Calculated properties

An O atom (bonded to 2 In, 1 Ga and 1 Zn; 3.10 Å from the defect) at interstitial H (charge -1; as H on metal; nearest metals In at 1.8 Å, In at 2.0 Å, Ga at 3.0 Å, Ga at 3.0 Å and In at 3.1 Å) in InGaZnO4 in the amorphous state was studied in HSE06 on r2SCAN geometries (remark: such values missed their lab check; a learned potential made the glass; usually not the lowest form at this charge; includes a lasting rearrangement of the glass), where its ¹⁷O NMR quadrupolar coupling parameter C_Q equals -2.35 MHz.
An ordered monolayer of the thiol C6H5F9S (R-SH → RS* + ½ H2, R = 1H,1H,2H,2H-perfluorohexyl) on clean Ag(111) (packing density 2.78 molecules/nm², 1 per supercell) was studied in r2SCAN+rVV10 on rev-vdW-DF2 geometries (remark: not checked against measurements; without the metal adatoms that real thiolates bind), where its per-molecule reaction energy ΔE_r (from the uncoated surface and gaseous reactant, ΔE_r < 0 favorable) equals -1.40 eV.
Within r2SCAN+rVV10, one In atom on free-standing monolayer h-BN with a single B vacancy, at 2% biaxial tension (where it lands) (remark: this method missed its lab check) is found to have a perpendicular distance from the mid-plane of the sheet of 1.08 Å.
N2H4 adsorbed on Ir(111) precovered with 1.2 (MeCp) per nm² (1.61 nm² cell) was studied in RPBE//rev-vdW-DF2 (remark: the same calculation in rev-vdW-DF2 missed its lab check on clean surfaces), where its adsorption energy E_ads (negative = bound) equals -0.65 eV.
Bis(cyclopentadienyl)dimethylhafnium adsorbed on a full inhibitor layer of butanal (bound by butanal → C4H8O*; 0.9 per nm²) on amorphous Si3N4 film surface with NH2 and NH site densities of 4.3 and 4.3 nm⁻², respectively (surface cell area 1.16 nm², p = 10 Pa) was studied in transition-state theory on ωB97M-V//r2SCAN+rVV10 (remark: not checked against measurements; one patch of a glass that a learned potential made; the slab has a lower form; with estimated vibrations), where its log10 of the equilibrium site occupancy (fraction of sites) by the intact molecule at 250 °C, neglecting reactions equals -5.1.
the gas-phase ion-pair formation e⁻ + Nb(OMe)3 → Nb(OMe)2⁺ + OCH3⁻ + e⁻ was studied in r2SCAN-D4//ωB97X-D3(BJ) (remark: not checked against measurements), where its reaction threshold energy from thermochemistry at 0 K equals 9.35 eV.
Within r²SCAN, interstitial H in the Si4O5N2/Si(001) interface region (bonded to 1 N (charge +1) or 1 Si (charge -1), 0.1 Å into Si from interface 1) (remark: one site in one model; shallow levels aren't counted) is found to have a q for all E_F within the Si band gap of 1 e.
Within rev-vdW-DF2, a Cp overlayer on the mixed Al/Co-terminated (110) face of CoAl (in-plane cell area 1.6 nm²) (remark: lies above a mixture of thinner and denser layers in rev-vdW-DF2) is found to have a work function at a coverage of 3.8 per nm² of 3.90 eV and an adsorbate Bader charge, averaged over the adlayer, at 3.8 adsorbates/nm² of -0.93 e.